Computed values

## Cr3Fe12Pr2Sn2 (space group R-3m)
PBE results
formation enthalpy: 0.15 eV per atom

## S4SnW (space group Imma), under uniaxial strain of +1% in the [010] direction, other dimensions fixed
r2SCAN results
avg. NN distance rNN: 2.436 Å
d_min(Sn–first shell): 2.625 Å
maximum distance from Sn to its first-shell neighbors: 2.647 Å

## MoS4W (space group P-6m2), +2% strain applied along the [11-20] axis
PBE+D3(BJ) results
hole effective mass mh* harmonically averaged over directions: 0.640 m_e
strain energy: 4.537 meV/atom
uniaxial stress (tension positive): 4.230 GPa

## HfMoSi (space group Pnma), +1.5% isotropic strain within the (001) plane
SevenNet-l3i5 (machine-learned potential) results
strain energy: 4.919 meV/atom
half-trace of the in-plane stress tensor (compression negative): 3.033 GPa

## Cl6CrV, 2D sheet, εyy = +1%, other strain components zero, y in-plane and ⊥ shortest lattice vector
r2SCAN results
maximum spin magnetic moment on a single atom: 2.952 Bohr magnetons

## FeO6RbV (space group Imma)
LDA results
average volume per atom: 12.4 Å³/atom

## N4NbTi2V (space group Pmmm), -3% biaxial strain parallel to (001), zero out-of-plane strain
GFN1-xTB (tight binding) results
strain energy: 29.77 meV/atom
half-trace of the in-plane stress tensor (compression negative): -21.36 GPa

## 3C-CSi, -0.75% strain applied along the [110] axis
PBEsol results
effective mass of electrons: 0.29 m_e
experimental value: unstrained CSi (zincblende, F-43m): electron mass 0.31 m_e

## K2EuZnSb2 (space group Pmc21)
PBE+U results
maximum spin magnetic moment on a single atom: 6.740 Bohr magnetons

## PbSiSn2 (space group R3m)
PBE results
average volume per atom: 33.6 Å³/atom

## C2CrMo (space group R-3m)
PBE results
cell parameter a: 3.032 Å
unit-cell parameter c: 14.48 Å
crystal density: 7.428 g/cm3
avg. NN distance rNN: 2.106 Å
d_min(Mo–first shell): 2.170 Å
maximum distance from Mo to its first-shell neighbors: 2.170 Å

## InLiO (space group C2/m)
SevenNet-0 (machine-learned potential) results
min. optical phonon freq. at Γ (imag. as negative): -176.1 cm⁻¹

## CuFePt2 (space group Pmmm), -1% strain applied along the [010] axis
PBEsol results
N(E) within ~0.4 eV of EF: 0.736 states/eV per atom
maximum spin magnetic moment on a single atom: 3.069 Bohr magnetons
strain energy: 0.707 meV/atom
uniaxial stress (tension positive): -1.616 GPa

## Nb2O10SbV (space group Pm)
HSE06 results
computed minimum direct band gap: 2.212 eV

## SSeSn, 2D sheet
PBEsol results
remark: doubtful
electron affinity (EA): 5.09 eV

## HfNbO6Sr2 (space group P4/mmm)
PBE results
N(E) within ~0.2 eV of EF: 0.243 states/eV per atom